Th2BrCl7 (Imm2, #44) | r2SCAN+rVV10 | magnetic moment 0.00 Bohr magnetons per atom
LiClO4 (Pnma, #62) | r2SCAN0 | magnetic moment 0.00 Bohr magnetons per atom
NbRhO4 (Cmcm, #63) | r2SCAN | magnetic moment 0.00 Bohr magnetons per atom
Pt2CoFe (P4/mmm, #123) | r2SCAN | magnetic moment 1.49 Bohr magnetons per atom
Fe2SeS3 (Pc, #7) | r2SCAN | magnetic moment 0.00 Bohr magnetons per atom
Mo2Cs3Cl9 (R3m, #160) | PBE | magnetic moment 0.00 Bohr magnetons per atom
VMnLi2O4 (Pc, #7) | r2SCAN+U | magnetic moment 0.00 Bohr magnetons per atom
Ni4Mn4Li3Ge4 (R3m, #160) | r2SCAN | magnetic moment 1.02 Bohr magnetons per atom